According to r2SCAN+rVV10, the cesium palladium fluoride Cs2PdF6 (Fm-3m) has a shear modulus G of 8 GPa and a Young's modulus E of 22 GPa.
According to DFT-r2SCAN, intermetallic NiCu3 (Pm-3m) has a V/N of 11.1 Å^3/atom.
At the DFT-r2SCAN level, gallium oxide hydroxide (R3m) shows a magnetic moment of 0.00 μ_B/atom.
At the r2SCANh level, CuBS2 (Pmc2_1) shows an E_f of -0.43 eV atom⁻¹.